[linear response in PBEsol] michenerite (BiPdTe): electron-phonon coupling constant = 0.40
[r²SCAN, from the Fermi surface] Ba-Bi compound BaBi3 in No. 221: average plasma frequency ω_p = 6.28 eV
[r2SCAN meta-GGA] yttrium scandium sulfide (YScS2) in No. 166: ρ_ph(300 K) along the best-conducting direction (r2SCAN) = 29.98 μΩ·cm, resistivity anisotropy ρ_max/ρ_min (r2SCAN) = 1.06, phonon-limited resistivity at 77 K from the Ziman formula (r2SCAN) = 5.37 μΩ·cm, temperature coefficient of resistivity (TCR) due to electron-phonon scattering at 300 K, calculated with r2SCAN = 0.36 % per K, Drude relaxation time at 300 K (r2SCAN) = 4.0 fs, intraband plasma energy at the r2SCAN level = 6.28 eV
[HSE06+D3] ZnGa2Se4 in C2/m: heat of formation = -0.7 eV per atom
[PBEsol, from the Fermi surface] palladium tantalum selenide (PdTa2Se6) in No. 12: average plasma frequency ω_p = 1.90 eV
[GGA-PBEsol] Mg-Ir-Al compound MgIr2Al in No. 225: heat of formation = -0.6 eV per atom
[HSE06 hybrid DFT] BaSrMgTeO6 in No. 216: computed minimum direct energy gap = 4.18 eV
[r²SCAN+rVV10] rubidium potassium platinum phosphide (RbKPtP2) in No. 63: net spin moment = 0.0 μB per atom
[r2SCAN meta-GGA] GdAsP4 in No. 11: density ρ = 4.60 g/cm³, energy relative to competing phases = 12 meV atom⁻¹, E_coh per atom = 4.02 eV per atom
[HSE06 hybrid DFT] LiCu3S2 in P-4m2: computed band gap = 1.2 eV
[r2SCAN meta-GGA] cesium iridium rhenium oxide (Cs2IrReO8) in No. 121: computed minimum direct energy gap = 1.11 eV
[r2SCAN meta-GGA] Li-Mg-Au-In compound Li3MgAu2In2 in No. 115: photon-energy span of the optically clear window above the lowest-lying plasmon mode = 0.00 eV, bandwidth of hyperbolic dispersion = 0.00 eV, C*_ab = 48, CIELAB lightness = 85, CIELAB a* = 10, color coordinate b* = 47
[HSE06 hybrid DFT] lithium gold selenide (Li3AuSe2) in No. 167: computed band gap = 3.1 eV
[r2SCAN meta-GGA] lithium aluminum nitride (Li8AlN) in No. 156, wavelength: 800, thickness: 10: photon-energy span of the optically clear window above the lowest-lying plasmon mode = 3.52 eV, reflectance R at λ = 800 nm = 91 %, Q_LSP (−ε′/ε″) at 800 nm = 4.64, CIELAB lightness = 97, color coordinate b* = 4, C*_ab = 4
[HSE06 hybrid DFT] Rb2WO4 (dirubidium tungstate) in No. 12: computed band gap = 6.2 eV
[HSE06 hybrid DFT] rubidium strontium tantalum oxide (RbSr2Ta3O10) in No. 123: net spin moment = 0.0 μB per atom